compound & symmetry & system & method & remark & result \\
\hline
MnCr3O6 & Ibca & - & r²SCAN & - & formation energy -2.3 eV/atom \\
LuNiP & F-43m & - & r²SCAN & - & density 8.90 g/cm³; energy above competing phases 251 meV/atom; cohesive energy 5.16 eV/atom \\
InCl & Cmcm & gap: HSE06, wavelength: 450, thickness: 500 & r2SCAN+rVV10 with independent particles and HSE06's gap, where absorption reaches 1 per μm & by direct transitions alone, 0.40 eV above the indirect gap & photon energy at which absorption reaches 1 per μm 1.83 eV \\
AgHgF4 & I4/mcm & - & r²SCAN & - & volume 14 Å³/atom \\
Tl2TeI6 & P21/c & - & r²SCAN & - & formation energy -0.4 eV/atom \\
CaNi2Pb & P4mm & - & r²SCAN & the magnetic order is undecided & largest atomic moment 0.90 μB; magnetisation 0.18 T; size of the spin polarisation at Fermi level 50 %; lead of parallel spins over the best other order 0.0 meV per magnetic atom \\
Ba2Cd(CN)6 & C2 & - & r²SCAN & - & formation energy -0.1 eV/atom \\
Tl2SnCl6 & Fm-3m & - & HSE06 & - & calculated band gap 3.6 eV \\
AgYTe2 & R3m & - & r2SCAN+D3 & - & magnetic moment 0.0 μB/atom \\
β1-NiZn & - & - & r²SCAN & - & shear modulus 70 GPa; Young's modulus 186 GPa \\
ZrCu & Cmcm & - & r²SCAN & - & formation energy -0.1 eV/atom \\
NaLaO2 & I41/amd & - & HSE06 & - & volume 16 Å³/atom \\